First-principles data

GGA-PBEsol gives Ag_1 on Hf(0001) a shortest distance to an Hf atom at the transition state of the lowest-barrier hop of 2.74 Å, a height h at the TS of the most favorable hop, above the top atom of the clean surface of 2.12 Å and an adatom spin moment magnitude (Hirshfeld) at the lowest-barrier hopping saddle point of 0.00 μ_B.